Formula & System & Functional & Remark & Integrated s spin density within the atom's PAW sphere [electrons] & p-orbital spin population in the atom's PAW sphere [electrons] & Spin-up minus spin-down d occupation in the atom's PAW sphere [electrons] \\
\hline
amorphous In-Ga-Zn oxide (In:Ga:Zn = 3:2:1) & In atom (neighbours O at 2.09, 2.10, 2.13, 2.15, 2.42 and 2.51 Å; nearest metal Ga at 3.09 Å; 2.32 Å from the defect) at an O vacancy (charge +1; the missing O was bonded to 2 In and 2 Ga; nearest metals In at 2.1 Å, Ga at 2.3 Å, In at 2.3 Å, Ga at 2.4 Å and In at 3.0 Å) & LAK on r2SCAN geometries & a learned potential made the glass; it may ionize in a larger cell; this form is never the stable one in HSE06 & 0.004 & -0.001 & 0.000 \\
amorphous InGaZnO4 of low density (5.24 g/cm³) & In atom (neighbours O at 2.02, 2.08, 2.12 and 2.15 Å; nearest metal Zn at 3.28 Å; 6.05 Å from the defect) at an O vacancy (charge +1; the missing O was bonded to 1 In, 1 Ga and 1 Zn; nearest metals In at 1.8 Å, Zn at 2.1 Å, Ga at 2.8 Å, In at 3.0 Å and Ga at 3.3 Å) & LAK on r2SCAN geometries & a learned potential made the glass; this form is never the stable one in HSE06 & 0.001 & 0.000 & 0.000 \\
amorphous In-Ga-Zn oxide (In:Ga:Zn = 1:3:6) & Ga atom (neighbours O at 1.85, 1.86, 1.88 and 1.89 Å; nearest metal Ga at 2.95 Å; 5.09 Å from the defect) at an O vacancy holding one H (charge 0; as H on metal; the missing O was bonded to 1 Ga and 3 Zn; nearest metals Zn at 1.5 Å, Ga at 2.1 Å, Zn at 2.6 Å, Zn at 3.1 Å and Ga at 3.2 Å) & HSE06 on r2SCAN geometries & a learned potential made the glass; this form is never the stable one in HSE06 & 0.001 & 0.001 & 0.001 \\
amorphous Ga-Zn oxide (Ga:Zn = 1:5) & Ga atom (neighbours O at 1.85, 1.86 and 1.87 Å; nearest metal Zn at 3.05 Å; 1.67 Å from the defect) with the most spin in its sphere at an O vacancy (charge +1; the missing O was bonded to 1 Ga and 2 Zn; nearest metals Ga at 1.7 Å, Zn at 1.9 Å, Zn at 2.0 Å, Ga at 3.1 Å and Zn at 3.2 Å) & HSE06 on r2SCAN geometries & a learned potential made the glass; this form is never the stable one in HSE06 & 0.076 & 0.097 & 0.009 \\